DFT results

LiIr2Ge2 (I4/mmm, No. 139)
functional: r²SCAN
lowest zone-center optical phonon frequency (negative if imaginary): 90.26 1/cm

LaCu2Zn2 (I4/mmm, No. 139), +2% (110) biaxial strain
functional: GGA-PBEsol
lowest zone-center optical phonon frequency (negative if imaginary): 88.96 1/cm